When orthorhombic platinum silicide in Pnma, #62 is calculated with RPBE, the relaxed volume difference with respect to the rev-vdW-DF2 value is 2.1 %. We ran transition-state theory on rev-vdW-DF2//r2SCAN+rVV10 on the reaction O-H* + Hf(MeCp)2Me2 → O-Hf(MeCp)2Me* + CH4 (Hf(MeCp)2Me2 = dimethylbis(methylcyclopentadienyl)hafnium) at a full inhibitor layer of (dimethylamino)trimethylsilane (bound by SiMe3(NMe2) + H* → SiC3H9* + C2H7N; 2.5 per nm²) on amorphous HfO₂ surface with an OH density of 6.7 nm⁻² (1.19 nm² periodic slab, gas held at 10 Pa) (remark: not checked against measurements; a surface atom is drawn up, over an unknown barrier; an unconfirmed saddle; one patch of a glass that a learned potential made; with estimated vibrations) and found that its log10(r_net / s⁻¹) per site at 150 °C, competing reactions neglected is -23.5, its log10(r_net / s⁻¹) per site at 250 °C, competing reactions neglected is -19.7 and its log10(r_net / s⁻¹) per site at 350 °C, competing reactions neglected is -17.0. When a vacuum-separated ZrO₂ (011) slab containing 8 cation layers and constructed from the monoclinic structure (space group P21/c) (1 H₂O(ads) per side per cell, cell area 38 Å²) is calculated with LDA on r2SCAN+rVV10 geometries (remark: not checked against measurements; sensitive to the arrangement of H), the size of the vacuum-level shift from one face to the other is 0.00 eV. When the Σ3(44-5)/(-2-27)[1-10] asymmetric tilt GB in bcc Mo is calculated with r2SCAN + Landauer transport (remark: this method missed its lab check; may not be converged), the AR is 0.697 fΩ m², the mean electron reflection probability for incidence from the (44-5) grain is 45.5 %, the mean electron reflection probability for incidence from the (-2-27) grain is 46.3 % and the areal Landauer conductance is 0.6587 ×10¹⁵ S/m². When a surface Si atom (bonded to 3 O, and to C of the adsorbate; 1.4 Å below the adsorbate-free surface's top heavy atom) beside reacted InMe3 (split into C2H6In (on O) and CH3 (on Si)) on dehydrated a-SiO₂ surface carrying free OH groups (1.4 per nm²) alongside strained, exposed Si atoms (coverage 0.69 × 10¹⁴ cm⁻²) is calculated with HSE06 ΔSCF on r2SCAN+rVV10 geometries (remark: its lab check passed, but had no case like this; one small patch, and a learned potential made the glass; the surface is metastable, as it has a lower form; other products may be lower), the BE(Si 2p3/2) relative to E_vac of the surface prior to adsorption (single-line experimental calibration) is 108.50 eV and the Si 2p3/2 BE shift from the substrate signal is -0.35 eV. When h-BN-like GaN with 16.7% Sc substitution on the cation sublattice, layers constrained to be planar (lattice-matched in plane to wurtzite (0001), biaxially strained by +1%, one SQS supercell (Ga₄₀Sc₈N₄₈)) is calculated with r2SCAN+rVV10, the average Bader charge of Ga is 1.69 e, the average Bader charge of Sc is 1.89 e and the average Bader charge of N is -1.73 e. When Al(EtCp)Cl2 adsorbed on Al/Ir-terminated IrAl(110) is calculated with r2SCAN+rVV10//rev-vdW-DF2 (remark: the same calculation in rev-vdW-DF2 missed its lab check on binding energies), the harmonic free energy of adsorption at 10 Pa and 200 °C is -2.11 eV, the harmonic free energy of adsorption at 10 Pa and 300 °C is -1.79 eV and the harmonic free energy of adsorption at 10 Pa and 400 °C is -1.48 eV. We ran DFT-PBEsol on polar orthorhombic (Pca21) ZrO2 with La on 12.5% of the cation sites and F on 6.25% of the anion sites (stress-free, one quasi-random Zr28La4O60F4 cell, single domain, axis 1 the long one and 3 along the polarization as counted from fluorite) (remark: not checked against measurements) and found that its elastic stiffness C11 is 298 GPa, its elastic stiffness C22 is 328 GPa, its elastic stiffness C33 is 340 GPa, its elastic stiffness C23 is 129 GPa, its elastic stiffness C13 is 108 GPa and its elastic stiffness C12 is 123 GPa.